Simulation summary

Compound; Symmetry; Case; Method; Work function [eV]
Ge₂Re; C2/m, No. 12; (201̄) slab; DFT-r2SCAN; 4.6
Co₃CuSc₂; R3̄m, No. 166; (011̄2) slab; DFT-r2SCAN; 3.6